Q: What does DD-PBE0 give for hydrogen interstitial defect in amorphous In-Sn-Zn oxide of metal composition In:Sn:Zn = 3:1:2 (Fermi level at the conduction band minimum, against ½H2) (remark: a learned potential made the glass; not checked against measurements)?
A: The std. dev. of formation energy over sites, q = +1 is 0.17 eV and the standard deviation σ of the site-resolved formation energies at charge -1 (hydridic H only at charge -1) is 0.24 eV.

Task: estimate the HSE06 (relaxed in HSE06) result for hydrogen interstitial (H_i) in amorphous In-Sn oxide with In:Sn = 1:1 (Fermi level at the conduction band minimum, against ½H2) (remark: a learned potential made the glass; not checked against measurements; some of its traps are shallow in r2SCAN, and may ionise in a larger cell).
Answer: std. dev. of formation energy over sites, q = -1 0.36 eV

Q: What does HSE06 give for O-site N in amorphous Ga-Zn mixed oxide ([Ga]:[Zn] = 2:1) (Fermi level at the conduction band minimum, against ½N2 and ½O2) (remark: a learned potential made the glass; not checked against measurements, and a related check on crystals missed; a single hole may be bound too weakly)?
A: The std. dev. of formation energy over sites, q = 0 is 0.18 eV.

Task: estimate the HSE06 (relaxed in HSE06) result for an O vacancy holding two H in amorphous InGaZnO4 of low density (4.75 g/cm³) (Fermi level at the conduction band minimum, against ½O2 and ½H2) (remark: a learned potential made the glass; not checked against measurements).
Answer: std. dev. of formation energy over sites, q = 0 0.44 eV

Task: estimate the HSE06 result for O-site Cl in amorphous In-Ga mixed oxide ([In]:[Ga] = 1:1) (Fermi level at the conduction band minimum, against ½Cl2 and ½O2) (remark: a learned potential made the glass; not checked against measurements).
Answer: std. dev. of formation energy over sites, q = +1 0.34 eV

Task: estimate the DD-PBE0 result for hydrogen interstitial (H_i) in amorphous In-Ta oxide with In:Ta = 5:1 (Fermi level at the conduction band minimum, against ½H2) (remark: a learned potential made the glass; not checked against measurements; single trapped electrons weren't searched, and may be lower in hybrids; some of its traps are shallow in r2SCAN, and may ionise in a larger cell).
Answer: std. dev. of formation energy over sites, q = -1 0.51 eV